DFT results

Q: What does r²SCAN+rVV10 give for a Ti atom (in C4H12N2Ti; bonded to 2 N, and to 2 Mo of the surface) of the adsorbed product of the step Ti(NMe2)3* → Ti(NMe2)2* + NMe2* (earlier: Ti(NMe2)4 dissociates at its bond to NMe2) on bare Mo(110) (coverage 0.89 per nm²) (remark: the product may have lower forms)?
A: The minimum Ti–N bond length is 1.92 angstrom, the maximum Ti–N bond length is 2.05 angstrom, the shortest Ti–Mo bond length to the surface is 2.65 angstrom, the longest adsorbate–surface Ti–Mo bond is 2.69 angstrom and the perpendicular height above the outermost heavy atom of the adsorbate-free substrate is 2.2 angstrom.

Q: What does r²SCAN+rVV10//rev-vdW-DF2 give for cyclo[C(CH₂O)CHCHCHCH]* + O* → cyclo[C(CHO)CHCHCHCH]* + OH* on Rh(100) (remark: the same calculation in rev-vdW-DF2 missed its lab check)?
A: The activation energy relative to the separately adsorbed reactants is 1.41 eV.

Task: estimate the r²SCAN+rVV10 result for a C atom (in C7H9MgO3; bonded to 2 H and 2 C) of the adsorbed product of the step O-Mg(EtCp)* + O3 → O-Mg(EtCpO3)* (earlier: Mg(EtCp)2 binds at O-H and loses EtCp as EtCpH) on α-cristobalite SiO₂(101) surface with 4.9 single silanol groups per nm² (coverage 0.61 per nm²) (remark: the product may have lower forms).
Answer: minimum C–H bond length 1.09 angstrom, maximum C–H bond length 1.10 angstrom, d(C–C) 1.52 angstrom and perpendicular height above the outermost heavy atom of the adsorbate-free substrate 1.8 angstrom

Q: What does r²SCAN on r²SCAN+rVV10 geometries give for a free-standing (101) film of 6 cation layers cut from tetragonal (P42/nmc) ZrO2 (indexed on a 3.6 × 3.6 × 5.2 Å cell, with 2 H2O taken up on each face, doped with 1 Ti for Zr per 45 Å² cell, dopants in the middle layers) (remark: not checked against measurements)?
A: The E_sol vs. TiO₂ (rutile, consumed) and ZrO₂ (monoclinic, released) is 0.310 eV per Ti.

Q: What does r²SCAN with semicore states give for a Ga atom (bonded to 4 O at 1.83 to 1.92 Å) in a-Ga-Zn-O (cation ratio Ga:Zn = 1:1) (defect-free, quenched sample 4) (remark: such values missed their lab check; a learned potential made the glass)?
A: The C_Q (e²qQ/h) of ⁷¹Ga is 14.2 MHz.

Task: estimate the r²SCAN+rVV10 result for Ge(100)-(2×1), with one H on each dimer atom, after adsorbing 1.6 O per nm² (1.28 nm² cell) (remark: a rebuilt layer, which a real surface needn't reach; from a provisional projection).
Answer: avg. ICOHP (Ge–Ge back bonds, intact), before modification, surface Ge binding 1 added O -5.22 eV and post-modification mean ICOHP of surviving Ge-Ge back bonds at surface Ge bonded to 1 added O -5.26 eV

Q: What does ωB97M-V/SMD//B3LYP-D4 give for the intermediate in the aqueous cleavage of the Si-O bond of Si(CH2CH2CF3)(CH3)2-OSiH3 (a cluster model of a silylated oxide or low-k film) by acid hydrolysis with H3O⁺ (3 further explicit waters, etchant at 1 mol/L, associative path; at this point: adduct)?
A: The Wiberg bond index of the Si–O bond to the leaving group is 0.34, the intrinsic atomic orbital (IAO) charge on the Si center is 1.50 e and the IAO charge on the leaving O is -0.85 e.

Task: estimate the RPBE on r²SCAN geometries result for an extra Li atom in amorphous Ta36Si14N50 (relaxed from the largest voids, mean over sites) (remark: the same calculation in r2SCAN missed its lab check; a learned potential made the glass; the glass settled further at some sites; an estimate, as the glass settled further at some sites; other atoms move most in some hops; single hops understate the barrier to diffusion).
Answer: transition-state solution energy for the easiest hop, relative to bulk lithium 0.48 eV

Task: estimate the r²SCAN ΔSCF on r²SCAN+rVV10 geometries result for an O atom (in O2Ru; bonded to Ru) of reacted RuO4 (split into ClO2Ru (with Cl from the slab, on Si) and 2 × O (on Si)) on Cl-capped Si(111) with Cl bonded 1:1 to the top-layer Si atoms (coverage 0.87 per nm²) (remark: not checked against measurements; other products may be lower).
Answer: O 1s BE shift, initial-state part (reference: O bonded to Ru in gas-phase RuO₄) 0.23 eV

Q: What does DFT-r2SCAN give for interstitial O near the a-HfO₂/a-InGaZn₄O₇ interface (1.0 Å into the amorphous InGaZn4O7 from interface 2, bonded to 2 O at charge +2, bonded to 2 Hf + 1 Zn at charge -2) (remark: one site in one model; shallow levels aren't counted; includes a wider rearrangement of the stack; the defect moves or rebonds away from this site; its depth differs with its charge)?
A: The lowest-formation-energy charge state with the Fermi level at the valence band edge of amorphous InGaZn₄O₇ is 2 e and the defect charge state with the Fermi level at the conduction band edge of amorphous InGaZn₄O₇ is -2 e.

Q: What does rev-vdW-DF2 give for the CH₃CH₂CHC adsorbate on a Mo/Si-terminated (110) slab of tetragonal MoSi₂ (remark: this method missed its lab check)?
A: The formation energy relative to CH₄(g) and H₂(g) is 2.54 eV.

Task: estimate the DFT-r2SCAN result for an O atom (bonded to 3 Ga; 3.73 Å from the defect) at interstitial H (charge -1; as H on metal; nearest metals Ga at 1.6 Å, Ga at 2.8 Å, Ga at 2.9 Å, Ga at 3.0 Å and Ga at 3.2 Å) in amorphous Ga2O3 (remark: not checked against measurements; a learned potential made the glass; usually not the lowest form at this charge; without the cell's charged background, about 0.2 eV higher per unit of positive charge; with the core hole its sign may differ).
Answer: initial-state ΔBE(O 1s) vs. the O mean in the defect-free film 0.09 eV and change in the atom's initial-state O 1s binding energy on introducing the defect -0.03 eV